Calculated properties

Task: estimate the harmonic transition-state theory on RPBE//rev-vdW-DF2 result for the loss of one Cl atom from adsorbed MoCl5 to the Mo(110) surface, leaving MoCl4* and Cl*, at an aluminum precoverage of 14.3 atoms per nm² (in-plane cell area 1.12 nm²) (remark: may be too fast, as any rise to the separated fragments isn't counted).
Answer: log10 of the reactive sticking probability at 300 °C 0.0